Simulation summary

r2SCAN+rVV10 run on zinc and tin co-doped AlN, hexagonal BN-like polymorph with planarity enforced, 25% and 25% of cation sites respectively, zero pressure, one Al₂₄Zn₁₂Sn₁₂N₄₈ SQS finished: Al effective coordination number = 4.1, average length of bonds to Al = 1.944 Å, Zn effective coordination number = 3.7, average length of bonds to Zn = 2.047 Å, Sn effective coordination number = 4.5, average length of bonds to Sn = 2.088 Å